{"formula": "unsupported 8-cation-layer (101) slab cleaved from ferroelectric o-HfO2 (Pca21)", "case": "polar axis c, at -1.5% biaxial strain, with 1 × (OH⁻ added on the positive face and H⁺ added on the negative face) per 35 Å² cell", "xc": "r2SCAN+rVV10", "remark": "not checked against measurements; rough, as the bare film leaves this phase", "total-energy change per pair of compensating surface charges, relative to the bare film, with H2O consumed (negative if favored) [eV]": -3.597}
{"formula": "unsupported 6-cation-layer (001) slab cleaved from ferroelectric o-ZrO2 (Pca21)", "case": "polar axis c, with 1 × (O replaced by 2 Cl) on each face per 27 Å² cell, faces named by its polarization as cut", "xc": "LDA on r2SCAN+rVV10 geometries", "remark": "not checked against measurements; the film left that phase as it relaxed, and what it became depends on the search; rough, as the bare film leaves this phase", "ΔE_rxn per O exchanged for 2 Cl (clean-slab reference, HCl consumed, H2O formed, negative if favored) [eV]": -1.762}